{"compound": "a free-standing (101) film of 6 cation layers cut from tetragonal (P42/nmc) Hf0.5Zr0.5O2", "system": "indexed on a 3.6 × 3.6 × 5.2 Å cell, Hf and Zr in alternate planes, bare, doped with 2 N for O and 1 O vacancy per 45 Å² cell, dopants in the second cation layer", "method": "PBEsol on r²SCAN+rVV10 geometries", "remark": "the same calculation in r2SCAN+rVV10 missed its lab check; the doped film is only metastable; the doped film is only metastable with the dopants in the middle", "segregation energy from the film's middle (negative if favorable) [eV per N]": -0.555}
{"compound": "freestanding (-111)-oriented monoclinic HfO2 (P21/c) thin film with a thickness of 6 cation layers", "system": "bare, doped with 1 N for O and 1 F for O per 44 Å² cell, dopants in the outermost cation layer", "method": "PBEsol on r²SCAN+rVV10 geometries", "remark": "the same calculation in r2SCAN+rVV10 missed its lab check", "segregation energy from the film's middle (negative if favorable) [eV per N]": -0.804}
{"compound": "a free-standing (100) film of 6 cation layers cut from polar orthorhombic (Pca21) ZrO2", "system": "polar axis c, 1×2 cell, bare, doped with 2 N for O and 1 O vacancy per 51 Å² cell, dopants in the outermost cation layer", "method": "r²SCAN on r²SCAN+rVV10 geometries", "remark": "the same calculation in r2SCAN+rVV10 missed its lab check; the doped film is only metastable; the doped film is only metastable with the dopants in the middle", "segregation energy from the film's middle (negative if favorable) [eV per N]": -0.322}